compound  symmetry  functional  electron band mass [m_0]
Hg2GeSe4  I-42m  r²SCAN+rVV10  0.13
SrGa2O4 (strontium gallate)  Fd-3m  r²SCAN  0.31
K2MnAsCl  P4/nmm  r²SCAN+rVV10  0.37
CuScTe2  P3m1  r²SCAN  0.72
MgNH (magnesium imide)  P4/nmm  r²SCAN  0.32
BaCu2O2  I41/amd  r²SCAN  0.38
KSr2Ta3O10  Amm2  r²SCAN  0.45
NaSH  Imm2  r²SCAN+rVV10  0.48
InGaPS  P-3m1  r²SCAN+rVV10  0.15
InSeBr (indium selenide bromide)  R3m  r²SCAN+rVV10  0.45
HfSb2O6  P3  r²SCAN+D4  0.70
monoclinic germanium phosphide  C2/m  r²SCAN+rVV10  0.43